First-principles data

crystal; symmetry; system; method; remark; result
zinc-blende GaP; -; Si-vacancy pair (Si_Ga–V_P), charge -1, spin 1/2, about C1 symmetry, nucleus: Ga with 3 P at 2.40 to 2.55 Å and 1 Ga at 2.69 Å, 3.45 Å from the atom with the most spin; DFT-HSE06; "a lower, rearranged state exists; the isotropic part lacks core polarization"; "gallium-69 contact hyperfine constant 222 MHz; ⁶⁹Ga anisotropic hyperfine parameter b (A∥ = a + 2b) 6.95 MHz"
bare β-Ga₂O₃ (010) surface; -; "O atom (in ClMoO2; bonded to Mo) of reacted MoO2Cl2 (split into ClMoO2 (on Ga and O) and Cl (on Ga)), adsorbed at a surface density of 0.73 × 10¹⁴ per cm²"; HSE06 ΔSCF on r²SCAN+rVV10 geometries; "its lab check passed, but had no case like this; the surface is metastable, as it has a lower form; other products may be lower; less sure, as electrons probably drifted into a level that the hole pulls down"; "O 1s core ionization energy (relative to the vacuum level of the surface with no adsorbate, calibrated using one experimental peak) 537.00 eV; O 1s BE shift from the substrate signal 0.71 eV"
monoclinic Hf₀.₇₅Zr₀.₂₅O₂, space group P21/c, doped with lanthanum (12.5% of cation sites) and containing 3.12% compensating oxygen vacancies; -; stress-free, Hf₂₁Zr₇La₄O₆₂ SQS supercell, one configuration; DFT-PBEsol; not checked against measurements; ΔE vs. Pca2_1 -17.7 meV per formula unit
α-cristobalite SiO₂(101) surface with 4.9 single silanol groups per nm²; -; band of the Si-O stretch of OH bonded to Hf and Si (one mode per cell) at the reacting site before the step O-HfI3* + H2S → O-HfI2(SH)* + HI (earlier: HfI4 binds at O-H and loses I as HI), A_cell = 1.6 nm²; rev-vdW-DF2; -; average length of the bonds undergoing the stretching vibration 1.692 angstrom
(0001̄) face of 4H-SiC with one H on each top C atom, after adsorbing 12.2 H atoms per nm²; -; reaction H(g) → H(surface), A = 0.98 nm² per surface cell; HSE06//r²SCAN+rVV10; "r2SCAN+rVV10 missed its lab check on metals; a rebuilt layer, which a real surface needn't reach; on the hexagonally stacked one of this polytype's two terraces"; coverage-averaged reaction energy, 0 → this coverage -2.17 eV
cubic diamond (C); -; substitutional Au, total spin moment of 1 μB in the +2 charge state and 2 μB in the +1 charge state; DFT-HSE06; "the spin is unsure; such barriers missed their lab check, and real ones can be far lower"; Marcus activation energy for hole capture by the defect in charge state +1 0.23 eV
a single Co adatom on two layers of pseudomorphic Cu on Ir(111); -; -; transition-state theory on PBEsol with r²SCAN+rVV10's prefactor; "not checked against measurements; the added element's arrangement is assumed; the prefactor is assumed, and may be tenfold off; only a scale, as the barrier is under 3 kT"; "single-path rate of place exchange between adatom and surface atom at 25 °C 3.8e+11 s⁻¹; single-path rate of place exchange between adatom and surface atom at 100 °C 6.3e+11 s⁻¹; single-path rate of place exchange between adatom and surface atom at 250 °C 1.1e+12 s⁻¹; single-path rate of place exchange between adatom and surface atom at 400 °C 1.5e+12 s⁻¹"
a-InGaZnO₄ obtained at a quenching rate of 3 K ps⁻¹; -; "O atom (neighbours Zn at 1.89 Å (which has 4 O), Zn at 1.95 Å (5 O), Zn at 2.05 Å (3 O), In at 2.11 Å (4 O); 2.52 Å from the defect) at an O vacancy holding one H (charge +1; as H on metal; the missing O was bonded to 2 In and 2 Zn; nearest metals Zn at 1.9 Å, In at 2.0 Å, Zn at 2.3 Å, In at 2.4 Å and Ga at 3.4 Å)"; r²SCAN ΔSCF; "not checked against measurements; a learned potential made the glass; without the cell's charged background, about 0.2 eV higher per unit of positive charge"; O 1s core-level binding energy shift relative to the O average in the defect-free film 0.16 eV
InP(110) (clean surface); -; "surface In atom (bonded to 3 P, and to O of the adsorbate; 0.5 Å below the adsorbate-free surface's top heavy atom) beside intact adsorbed H2O, adsorbed at a surface density of 0.68 × 10¹⁴ per cm²"; r²SCAN+rVV10; -; "d_In-P 2.53 angstrom; In–O bond length to the adsorbate 2.35 angstrom"
monoclinic HfO₂ (1̄11) slab, initially bare and then modified by exchanging O for 2 Cl (3.1 per nm²); -; recoil ejection of Hf from the surface, outward kick perpendicular to the surface on the Hf atom (5 Hf-O plus 1 Hf-Cl surface bonds, 2.63 Å below the top atom), 1.31 nm² supercell at 0 K; HSE06 on r²SCAN geometries; not checked against measurements; neutral Hf removal energy at frozen geometry 23.78 eV
ZnTe; F-43m; vanadium (V, which isn't a vacancy) on Zn's site, in the growth that favours it most, with chemical potentials relative to the elements of -0.91 eV for V and -0.69 eV for Zn; r²SCAN+rVV10 with HSE06 band edges; "the defect may not keep this charge in a larger cell; not checked against measurements"; formation energy at the VBM for charge state -2 6.26 eV
F/Si(100)-(2×1) (two F per dimer, one on each atom); -; one impact of a neutral 5 eV Cl atom, perpendicular incidence, target point 0.1 Å from the highest Si, line 0.59 Å from F lying 1.5 Å above the top and 0.10 Å from Si lying at the top, substrate at 0 K; r²SCAN molecular dynamics; "not checked against measurements; one trajectory, not a mean"; "relaxed depth of the Cl that stays below the host's highest atom, negative above it -1.9 angstrom; number of the slab's bonds left broken between the atoms that remain, after relaxing 1; newly formed bond count in the slab among the atoms that remain, after relaxation 0.00"
amorphous GaZnO_x (Ga/Zn = 1/1); -; O atom (neighbours Ga at 1.77 Å (which has 4 O), Ga at 1.78 Å (4 O)), pristine, quenched model 8, 1 eV broadening, energies calibrated against the measured ZnO peak; r²SCAN with half a core hole; "such values missed their lab check; a learned potential made the glass"; "oxygen K-edge XAS onset (0.25 Mb cross-section threshold) 531.96 eV; E_centroid (O K-edge XAS, 528–548 eV) 539.01 eV; X-ray absorption peak energy Ep (O K edge, 1st of 3 peaks) 536.7 eV; O K-edge NEXAFS peak energy (2nd peak out of 3) 542.2 eV; O K-edge absorption peak energy (3rd of 3 peaks) 545.2 eV"
TiO₂/ZrO₂ superlattice (rutile phase, (100) stacking); -; alternating slabs of 7 and 1 cation planes, no applied stress, P2, directions indexed on the ideal rutile cell; PBEsol on r²SCAN+rVV10 geometries; "not checked against measurements; the rutile cell can't hold a distortion that may lower it"; "mean Z*aa(O) -3.12 e; site-averaged b-axis Born effective charge of oxygen -3.13 e; avg. O Born effective charge (BEC, cc component) -3.73 e"
reaction Si2H6* → 2 SiH3* on Si-terminated IrSi(011) (axes b < a < c) precovered with 4.4 PF3 per nm²; -; lateral cell area: 1.57 nm²; optB88-vdW//rev-vdW-DF2; "the same calculation in rev-vdW-DF2 missed its lab check on clean surfaces' barriers; only an estimate, as no saddle converged; it binds differently on the clean surface; the clean surface's value is doubtful; further bonds break past the saddle"; transition-state destabilization relative to the clean surface, both energies referenced to the gas (positive = less stable) 0.74 eV
amorphous InGaO_x (In/Ga = 2/1); -; "O atom (bonded to 2 In and 1 Ga; 2.66 Å from the defect) at interstitial H (charge -1; as H on metal; nearest metals Ga at 1.6 Å, In at 2.5 Å, In at 2.8 Å, In at 3.0 Å and Ga at 3.2 Å)"; LAK on r²SCAN geometries; "such values missed their lab check; a learned potential made the glass; usually not the lowest form at this charge"; ¹⁷O QCC (C_Q) 5.66 MHz
hydroxylated (1̄11) face of monoclinic-phase ZrO₂ bearing 4.5 bridging OH groups per square nanometer; -; "Ta atom (in C12H29N3Ta; bonded to 3 N, and to 2 O of the surface) of the adsorbed product of the step O-H* + Ta(NtBu)(NEt2)3 → O-Ta(NtBu)(NEt2)2* + HNEt2, adsorbed at a surface density of 0.75 × 10¹⁴ per cm²"; HSE06 ΔSCF on r²SCAN+rVV10 geometries; "not checked against measurements; the product may have lower forms; less sure for a transition metal in a compound"; core-level Ta 4f7/2 binding-energy shift (relative to Ta bonded to 4 N in gaseous Ta(NtBu)(NEt2)3) 0.56 eV
rhombohedral Bi₂Se₃; -; Bi-site Li; DFT-HSE06; -; "nearest-neighbour Li–Se distance, charge state +2 2.57 angstrom; magnitude of the Li displacement from its lattice site for defect charge +2 0.59 angstrom; nearest-neighbour Li–Se distance, charge state -2 2.71 angstrom; magnitude of the Li displacement from its lattice site for defect charge -2 0.04 angstrom"
hexagonal NbSi₂; P6₂22; O at an interstitial site, ground-state site, O–Si coordination number 2, oxygen uptake from H₂O with H₂ evolution; r²SCAN+rVV10 on rescaled r²SCAN geometries; not checked against measurements; "solution energy without ZPE correction 1.99 eV; dissolution energy with r2SCAN zero-point correction 1.77 eV"
cubic W; Pm3̄n; A15-type, [100] tensile loading, transverse and shear stresses relaxed; DFT-r2SCAN; -; "elastic strain energy per atom under a tensile strain of 1% 2.8 meV per atom; elastic strain energy per atom under a tensile strain of 2.5% 16.8 meV per atom; elastic strain energy per atom under a tensile strain of 5% 63.2 meV per atom; elastic strain energy per atom under a tensile strain of 7.5% 132.4 meV per atom; elastic strain energy per atom under a tensile strain of 10% 217.9 meV per atom; elastic strain energy per atom under a tensile strain of 12.5% 312.5 meV per atom"
bare Cu(111); -; Ni atom (bonded to 4 C, and to 3 Cu of the surface) of intact adsorbed Ni(CO)4, coverage 1.14 per nm²; PBEsol ΔSCF on r²SCAN+rVV10 geometries; "not checked against measurements; less sure for a transition metal in a compound"; work-function-corrected Ni 2p3/2 binding energy shift vs. Ni with 4 bonded C neighbours in Ni(CO)₄ vapour (Φ of the adsorbate-free surface added) -2.60 eV
bare Pt(111); -; ordered monolayer of the phosphonic acid C10H6F17O3P (R-PO(OH)2 → RPO3* + H2, R = 1H,1H,2H,2H-perfluorodecyl), 3.75 molecules per nm², 1 per cell; optB88-vdW on rev-vdW-DF2 geometries; "not checked against measurements; noisy by about 0.05 eV"; work function Φ of the uncoated substrate 6.00 eV
a-InGaZnO (In:Ga:Zn = 1:3:6); -; "In atom (with a share of the trapped electrons; neighbours O at 2.14, 2.16 and 2.26 Å; nearest metal Zn at 2.56 Å; 3.63 Å from the defect) at interstitial H (charge -1; as a hydroxyl; nearest metals Zn at 2.3 Å, Zn at 2.4 Å, Ga at 2.6 Å, Zn at 2.6 Å and In at 3.0 Å)"; HSE06 ΔSCF on r²SCAN geometries; "not checked against measurements; a learned potential made the glass; metals trap two of the electrons, and in HSE06 such forms are almost never as stable as charge +1; includes a lasting rearrangement of the glass; without the cell's charged background, about 0.2 eV higher per unit of positive charge"; In 3d core-level binding energy shift relative to the In average in the defect-free film -0.16 eV
an α-In2Se3-type monolayer of Al2S2Se (S-Al-S-Al-Se from the bottom); -; the polar form is the one with its fourfold metal below, in the reversed form with its fourfold metal above, on the polar form's lattice; r²SCAN+rVV10; not checked against measurements; calculated energy band gap 2.82 eV